compound	symmetry	case	theory	remark	result
reaction SnCl2(OH2)(g) + e⁻ → SnCl2⁺(g) + H2O(g) + 2e⁻	-	-	CCSD(T)//ωB97X-D3(BJ)	not checked against measurements	reaction threshold energy from thermochemistry at 0 K 10.62 eV
4H-silicon carbide	P63mc	Rh substituting for Si, lowest-energy configuration for each charge state	DFT-r2SCAN	not checked against measurements	relaxation volume in charge state 0 5.3 Å3; dE_f/dε for biaxial strain in the (001) plane, tension positive, q = 0 -73 meV/%; formation energy change per unit tensile strain under [100] uniaxial stress, defect charge 0 -29 meV/%
(110) surface of NiAl with 1.1 terrace Cl per nm²	-	etch step *NiCl + *Cl → NiCl2(g) (the Ni is an adatom, and takes Cl from the terrace), A = 0.92 nm² per surface cell	r²SCAN+rVV10	not checked against measurements; a structure isn't fully relaxed	ΔE_rxn before desorption of the products 0.05 eV
amorphous Si3N4 with surface densities of 4.3 NH2 and 4.3 NH per nm²	-	(dimethylamino)trimethylsilane adsorbed, slab cell with a surface area of 1.16 nm²	transition-state theory on HSE06-D3(BJ)//r²SCAN+rVV10	not checked against measurements; one patch of a glass that a learned potential made; the slab has a lower form	Arrhenius activation energy of molecular desorption at 250 °C 0.65 eV; 150 °C rate constant for desorption as the intact molecule, as log10(k/s⁻¹) 10.0; 250 °C rate constant for desorption as the intact molecule, as log10(k/s⁻¹) 11.5; 350 °C rate constant for desorption as the intact molecule, as log10(k/s⁻¹) 12.5
gaseous Pt(MeCp)2	-	-	PBE0-D3(BJ)	-	shortest Pt-C bond length (center to ligand) 2.102 Å; maximum Pt-C distance between the central atom and its ligands 2.774 Å; intrinsic atomic orbital charge on the central Pt 0.63 e; Bader charge of the central Pt atom 0.28 e
neutral Ne atom interacting with a neutral P atom in vacuum	-	lowest electronic state found, unrestricted calculation	scalar-relativistic r²SCAN	-	net number of unpaired spins at a separation of 0.35 Å 1; net number of unpaired spins at a separation of 0.4 Å 1; net number of unpaired spins at a separation of 0.45 Å 1; net number of unpaired spins at a separation of 0.5 Å 1; net number of unpaired spins at a separation of 0.6 Å 1; net number of unpaired spins at a separation of 0.7 Å 1
TiCl4 adsorbed on bare monoclinic ZrO2(001)	-	coverage 0.93 per nm², intact	r²SCAN+rVV10	the surface is metastable, as it has a lower form; at best metastable, as a reacted form is lower in r2SCAN+rVV10	net atoms-in-molecules (Bader) charge on the adsorbate -0.35 e; E_vac(after adsorption) − E_vac(before adsorption) 0.30 eV
a-SiO2 (4.1 OH/nm²)	-	etch step (*O)3SiF + Cl2(g) → (*O)2SiClF + *OCl (Cl2 breaking the Si-O back bond), Si site with initial bond lengths Si-F 1.58 Å and Si-O 1.60, 1.61, 1.63 Å, breaking the 1.63 Å bond, 1.45 nm² cell	HSE06-D3(BJ)//r²SCAN+rVV10	not checked against measurements; one patch of a glass that a learned potential made; one site of one small amorphous model; the reference surface relaxed to a lower form; the surface is metastable, as it has a lower form	reactant adsorption energy (negative if bound) -0.45 eV; energy of reaction (infinitely separated reactants to product) 0.63 eV; reaction energy at the most favourable site found (product relative to separated reactants) 0.05 eV
gaseous SiO	-	name: silicon monoxide	CCSD(T)//ωB97X-D3(BJ)	-	vertical ionization energy 11.57 eV; first adiabatic ionization energy 11.55 eV
bare amorphous HfO2	-	etch step *HfF3 + HF(g) → *HfF3-F + H (on 1 O) (HF splitting its H-F bond; once the site has reacted with 3 HF), 1.19 nm² cell	RPBE//r²SCAN+rVV10	not checked against measurements; one patch of a glass that a learned potential made; other bonds change too; the product isn't quite the equation's	product energy with respect to the separated reactants 0.09 eV
gas-phase ion-pair formation e⁻ + Zr(CH2Ph)Cl3 → ZrCl3⁻ + CH2Ph⁺ + e⁻	-	-	B2GP-PLYP-D3(BJ)//ωB97X-D3(BJ)	not checked against measurements; a ground state's spin is unsure; spin-contaminated	reaction threshold energy from thermochemistry at 0 K 8.70 eV
ruthenium	P63/mmc	molybdenum as a solute on the (0001) face, (01-19) vicinal surface, no reconstruction, A/B step alternation, avg. terrace width 10.5 Å, B step (close-packed edge, triangular microfacet), 1 Mo per 8.1 Å of step length, E = 0 for Mo on a top-layer Ru site at mid-terrace	DFT-PBEsol	not checked against measurements	site energy of the solute embedded in the step edge in place of one ruthenium atom 0.02 eV; site energy E_site of an impurity substituting for an outermost-layer Ru atom at the bottom of the step -0.15 eV; site energy as a step-attached adatom (extra Ru atom referenced to the bulk) 0.67 eV; E_site (solute adatom on the terrace, μ_Ru = E_bulk per atom) 1.53 eV